Calculated properties

PBEsol + Landauer transport gives hydrogen at a coherent Σ3 (111)[11̄0] twin boundary in face-centered cubic iridium (interstitial, 5.21 solute atoms per nm²) (remark: the same calculation in r2SCAN missed its lab check on pure metals' clean boundaries; the solute hardly binds there; the solute's site lies off the boundary plane; may not be converged) an impurity-induced excess boundary resistance (resistance × area) of 0.0251 fΩ m², an area-specific resistance of 0.122 fΩ m², an average electron reflection coefficient of 18.9 % and an areal Landauer conductance of 1.551 ×10¹⁵ S/m².